Simulation summary

WMo8 (I4/mmm, #139), (110) face / DFT (r2SCAN) / work function: 4.6 eV
AuP (Imma, #74), (121) face / the study of adsorption in HSE06 (starting from r2SCAN's structures) / energy of oxygen adsorption with the Heyd–Scuseria–Ernzerhof (HSE06) functional: 0.89 eV / energy of sulfur adsorption with the Heyd–Scuseria–Ernzerhof (HSE06) functional: 0.04 eV / difference in adsorption energies (O minus S) at the HSE06 level: 0.85 eV
CaMgBi (I4/mmm, #139) / r2SCAN+rVV10 / mass density: 5.43 g/cm³ / energy relative to competing phases: 22 meV/atom / atomisation energy per atom: 2.92 eV/atom / N(EF): 0.19 per eV per atom
Ni2TiO4 (Fd-3m), neutral O vacancy / DFT (r2SCAN) / total magnetic moment difference (cell with one vacancy minus perfect cell): 0.00 μ_B
LiMg2AlSe4 (I-42m, #121) / hybrid DFT (HSE06) / formation enthalpy: -1.3 eV/atom
SrSn (Cmcm, #63), (010) face / RPBE / DFT-RPBE adsorption energy E_ads of H: 0.18 eV / DFT-RPBE adsorption energy E_ads of S: -1.48 eV / difference in energy of adsorption (H minus S) at the GGA-RPBE level: 1.66 eV
NbIrZn (P-62m, #189), (10-10) face / DFT (r2SCAN) / surface energy σ: 2.2 J/m^2
NaSrMnH6 (F-43m, #216) / DFT (r2SCAN) / net magnetization: 0.0 μ_B/atom